HSE run on monoclinic BaLaO6SrTa [No. 8] finished: average volume per atom = 16 A^3/atom
r²SCAN run on In5AlP3Sb3 [Amm2], +1.6% uniaxial strain along [010] finished: lattice constant a = 17.94 Å, b = 5.730 Å, c-axis length = 5.713 Å, ρ = 5.991 g/cm^3, average nearest-neighbor distance = 2.710 Å, shortest center-to-vertex distance in the P coordination polyhedron = 2.564 Å